When orthorhombic In₂GaNAs₂ (Imm2) is calculated with PET-OMAD-S (machine-learned potential), the E_form is -0.05 eV atom⁻¹.